α-cristobalite SiO$_{2}$ (101) with silanol number α$_{OH}$ = 4.9 nm⁻² (single silanols), C atom (in a molecule with no bond to the surface; bonded to 3 H and S) of intact adsorbed MeSO3H, adsorption density 0.61 nm⁻²
functional: r2SCAN+rVV10
bond length C-H: 1.09 Å
bond length C-S: 1.77 Å
height above the adsorbate-free surface's top heavy atom: 1.4 Å